First-principles data

bare tungsten(110), reaction [C5H14NSi]* + Hf(MeCp)2Me(OMe) → Me* + [C5H14NSi]Hf(MeCp)2(OMe)* (Hf(MeCp)2Me(OMe) = methoxo(methyl)bis(methylcyclopentadienyl)hafnium) at a full inhibitor layer of (dimethylamino)trimethylsilane (bound by SiMe3(NMe2) → SiC5H14N* + ½ H2; 2.0 per nm²), 1.48 nm² cell, gas at 10 Pa by transition-state theory on r²SCAN+rVV10 (remark: not checked against measurements; from a constrained structure, not a true saddle; with estimated vibrations) => log10 of the pre-exponential factor for the reaction from the adsorbed state in s⁻¹ at 250 °C 9.7, log10 of the first-order rate constant for reaction of the adsorbed species, in s⁻¹, at 250 °C -8.5
amorphous form of InGaZnO₄, O atom (bonded to 3 In and 1 Ga at 2.04 to 2.17 Å), defect-free, quenched sample 6 by r²SCAN with semicore states (remark: such values missed their lab check; a learned potential made the glass) => electric quadrupole coupling constant C_Q of the O-17 nucleus 2.00 MHz